Calculated properties

We ran r2SCAN with HSE06 band edges on interstitial Co in Pb2ZrTiO6 (space group R3m) (in the growth that favours it most, with chemical potentials relative to the elements of 0 eV for Co) (remark: a lower state may be missing; not checked against measurements) and found that its formation energy with Fermi level at valence band top (charge -1) is 6.04 eV and its formation energy with Fermi level in mid gap is 1.01 eV.
When vacancy-assisted Ta migration in RuSi (space group Pm-3m) (at a Si lattice site with a paired Si vacancy, rich limits bounded by the pure elements or by spontaneously forming vacancies, no competing compounds included) is calculated with PBEsol on r2SCAN geometries (remark: the same calculation in r2SCAN missed its lab check; may not be converged with the cell's size; diffusion in real samples may be far faster), the activation energy of diffusion with equilibrium vacancies (Ru-rich) is 4.14 eV and the activation energy of diffusion with equilibrium vacancies (Si-rich) is 5.06 eV.
When B on In's site next to interstitial H in zinc-blende InP (space group F-43m) (charge +1, C3v symmetry, atom: the defect's H, with 1 P as neighbours) is calculated with r²SCAN, the single-atom (Einstein) wavenumber (stiffest axis, with all other atoms held) is 2298 cm-1, the single-atom (Einstein) wavenumber (middle axis, with all other atoms held) is 551 cm-1 and the single-atom (Einstein) wavenumber (softest axis, with all other atoms held) is 547 cm-1.
When the reaction Ga-O + CH3OH → Ga-OCH3 + H-O of one molecule with one Ga-O bond in amorphous-phase InGaZnO4 (one reaction site chosen for a low transition state: 1.91 Å bond, attacked Ga 5-fold coordinated by O, leaving O linked to 2 Ga and 1 In, making angles of 104° and 105° with the bond) is calculated with r2SCAN+rVV10 (remark: this method missed its lab check on reaction energies; a learned potential made the glass; other bonds change too; the search is unsure in glasses with a metal), the reaction energy (from the free gas and the empty glass, negative if favourable) is 0.46 eV.
When the Si3H8* → SiH3SiHSiH3* + H* step on Ni/Si-terminated NiSi(111) carrying 1.9 preadsorbed acetylacetonate (acac) ligands per nm² (1.54 nm² cell, acac: acetylacetonate) is calculated with rev-vdW-DF2 (remark: this method missed its lab check on clean surfaces' barriers), the reverse activation barrier from the separately adsorbed products is 1.18 eV.
We ran r²SCAN on W diffusion along the coincidence interface of Ru(0001) with N-terminated TiN(111) (16:13 surface unit cells, twist angle 13.9°, in-plane strain in TiN of 0.3% and 0.3%) (remark: this method missed its lab check; an idealized interface) and found that its segregation energy from its most stable site in bulk Ru (negative if bound) is -0.87 eV.
When a Na–H defect pair (Na_Cd–H_i) in CdTe (charge state 0, C_3v symmetry) is calculated with PBEsol at r2SCAN's lattice, the bond length H-Te (at the defect, 64-site cell, one k-point) is 1.683 Å and the mean distance from Na to 3 Te neighbours (for the defect's Na, 64-site cell, one k-point) is 2.993 Å.
We ran TASK on an oxygen vacancy close to the interface between amorphous SiO2 and (-201) β-Ga2O3 (1.0 Å into the β-Ga2O3 layer from interface 1, site with 3 gallium neighbours) (remark: one site in one model; shallow levels aren't counted) and found that its stable charge with the Fermi level at the VBM of β-Ga2O3 is 2 e and its stable charge with the Fermi level at the CBM of β-Ga2O3 is 0.00 e.
We ran LAK on r2SCAN geometries on an In atom (bonded to 5 O; 3.98 Å from the defect) at interstitial H (charge -1; as H on metal; nearest metals Zn at 1.9 Å, Ga at 2.0 Å, In at 2.1 Å, In at 3.1 Å and In at 3.1 Å) in amorphous In-Ga-Zn oxide (In:Ga:Zn = 10:1:1) (remark: such values missed their lab check, which had only other elements; a learned potential made the glass; usually not the lowest form at this charge) and found that its quadrupole coupling C_Q of ¹¹⁵In is 162 MHz.
When a Zn atom (bonded to 4 O at 1.93 to 2.00 Å) in amorphous GaZnO_x (Ga/Zn = 1/5) (pristine, quenched model 7) is calculated with LAK on r2SCAN geometries (remark: such values missed their lab check; a learned potential made the glass), the quadrupole coupling C_Q of ⁶⁷Zn is 21.5 MHz.
We ran r2SCAN ΔSCF on r2SCAN+rVV10 geometries on an N atom (in C4H12NSi; bonded to 2 C and Si, and to Ta of the surface) of reacted SiMe2(NMe2)2 (split into C4H12NSi (on Ta), C2H5N (on Ta) and H (on Ta)) on uncovered (110) face of tantalum (adsorbate coverage of 0.81 per nm²) (remark: not checked against measurements; other products may be lower) and found that its core-level N 1s binding-energy shift (relative to N bonded to 2 C and Si in gaseous SiMe2(NMe2)2, after adding the adsorbate-free surface's work function) is 0.32 eV, its initial-state part of the N 1s shift (relative to N bonded to 2 C and Si in gaseous SiMe2(NMe2)2, after adding the adsorbate-free surface's work function) is 2.90 eV and its final-state (screening) part of the N 1s shift (relative to N bonded to 2 C and Si in gaseous SiMe2(NMe2)2, after adding the adsorbate-free surface's work function) is -2.58 eV.
We ran HSE06 ΔSCF on r2SCAN geometries on an In atom (neighbours O at 2.07, 2.09, 2.14, 2.15 and 2.24 Å; nearest metal Zn at 2.92 Å; 2.34 Å from the defect) at an O vacancy (charge +2; the missing O was bonded to 2 In and 1 Zn; nearest metals Zn at 2.3 Å, In at 2.3 Å, In at 2.5 Å, Zn at 3.0 Å and Zn at 3.1 Å) in amorphous In-Zn oxide (In:Zn = 5:1) (remark: not checked against measurements; a learned potential made the glass; without the cell's charged background, about 0.2 eV higher per unit of positive charge) and found that its core-level In 3d binding-energy shift (relative to its element's mean in the defect-free film) is 0.39 eV.